First-principles data

r2SCAN+rVV10 run on P63/mmc LiO(11-20) on F-43m AlP(110) finished: work per unit area to separate the interface into two free surfaces = 2.56 J/m^2, minimum interfacial distance = 1.70 Å, interface dipole (ID) = -1.93 eV